| Crystal | Space group | System | Method | Remark | Result |
|---|---|---|---|---|---|
| ordered W₀.₅Mo₀.₅Te₂ | Pmn2₁ | two-dimensional crystal, 1 layer | r2SCAN | doubtful: it includes the strain energy of another functional's geometry | enthalpy of formation -0.18 eV/atom |
| Cd₂ZnS₃ | Imm2 | neutral Zn vacancy, 30-atom cell | r2SCAN | doubtful: the moment doesn't fit the electron count, so bands are partly filled on this k-mesh | total spin moment per cell 1.291 μB; largest local spin magnetic moment μ_spin 0.172 μB |
| B₃AlP₂As₂ | Cm | - | GFN1-xTB (tight binding) | - | average volume per atom 14.6 Å^3/atom |
| Ta₈NbWC₁₀ | P2/m | - | r2SCAN | - | D(E) averaged from about 0.4 eV below to about 0.4 eV above EF 0.333 states/eV per atom; mixing energy relative to Ta₄NbC₅ and Ta₄WC₅ in the R3̄m structure -2.454 meV per atom |